With r2SCANh, we obtain for cadmium(II) selenide (Fm-3m) a net magnetic moment of 0.00 μB per atom.
With r2SCAN, we obtain for Mg3IrO6 (R-3) a bulk modulus of 144 GPa.
With r2SCAN+rVV10, we obtain for Sn2SeS (Pmc2_1) a bulk modulus of 32 GPa.
Calculations on patronite VS4 (C2/c) with r2SCAN+rVV10 (remark: without scattering by spins) yield a lattice thermal conductivity along a at 300 K by the Boltzmann equation in r2SCAN of 13.65 W/(m K), a lattice thermal conductivity along b at 300 K by the Boltzmann equation in r2SCAN of 1.04 W/(m K), a lattice thermal conductivity along c at 300 K by the Boltzmann equation in r2SCAN of 1.80 W/(m K), a mean lattice thermal conductivity with one isotope of each element at 300 K by the Boltzmann equation in r2SCAN of 6.93 W/(m K) and a lattice thermal conductivity in its best direction at 300 K by the Boltzmann equation in r2SCAN of 18.47 W/(m K).
With r2SCAN, we obtain for Co4Al2O9 (P-3c1) a bulk modulus of 272 GPa.
Calculations on the (100) surface of Y2(CN2)3 (C2/m) with r2SCAN yield an ionization potential of 5.60 eV.
With phonons alone in r2SCAN, at 300 K, we obtain for ZrTi2B4C (R-3m) (spin-orbit: if heavy) a phonon-limited resistivity at 300 K of 6.60 μΩ cm and a mean free path of electrons at 300 K in r2SCAN, with any correction for spin-orbit coupling of 41.1 nm.
With rev-vdW-DF2, we obtain for SnICl (Pnma) a formation energy of -0.83 eV per atom.
Calculations on Tl2AgAl3Si3O12 (Cc) with r2SCAN yield a bulk modulus of 28 GPa.
Calculations on AgCuSb2S4 (P2_1/m) with r2SCAN yield a formation energy of -0.28 eV per atom.
With r2SCAN+U, we obtain for ScWOF5 (I4/m) a density of 4.50 g/cm³ and an energy above competing phases of 23 meV/atom.
Calculations on YMg4Zr3 (Im-3m) with r2SCAN yield a bulk modulus of 64 GPa.
Calculations on Y8P3S4 (C2/m) with r2SCAN yield a density of 4.49 g/cm³, an energy above competing phases of 16 meV/atom, a cohesive energy of 5.67 eV/atom and a states at Fermi level of 0.36 per eV per atom.
With r2SCAN, we obtain for Ti4Ru3 (I4/mmm) a net magnetic moment of 0.00 μB per atom.
Calculations on Pd4H3(100) surface (Cmmm) with r2SCAN yield a surface energy of 1.05 J/m².
With r2SCAN+rVV10, we obtain for Ga2Se5 (Pnn2) a shear modulus of 19 GPa and a Young's modulus of 46 GPa.